Computed values

MnClF2 (space group P4/mbm) | r2SCAN+U | formation energy from the elements -2.19 eV per atom
Li2LaGaSe4 (space group I-42m) | GGA-PBE | formation energy from the elements -1.30 eV per atom